Computed values

solid Hf(C8H8F3)2Cl2 (C8H8F3 has SMILES FC(F)(F)CC[c-]1cccc1), molecular crystal, sp. gr. C2/c, Z(primitive) = 2, assumed isotypic with the Zr analogue; rev-vdW-DF2; d_avg(Hf–Cl) 2.427 Å; d_avg(Hf–C) 2.496 Å; shortest Cl···H contact between neighbouring molecules 2.59 Å; shortest F···H contact between neighbouring molecules 2.47 Å; shortest C···H contact between neighbouring molecules 2.92 Å; shortest Hf···F contact between neighbouring molecules 4.02 Å
hydroxylated anatase TiO₂(001) surface (4.7 terminal OH/nm²), S atom (bonded to H and C, and to Ti of the surface) of intact adsorbed EtSH, surface coverage 0.78 nm⁻²; r2SCAN on r2SCAN+rVV10 geometries (remark: the real surface's full reconstruction is left out); Bader charge on S in the ground state -0.03 e; QTAIM charge of S in the presence of the core hole, including the hole's charge -0.07 e; Bader electron gain ΔN of the adsorbate in response to core ionization (overestimates the transferred charge) 0.20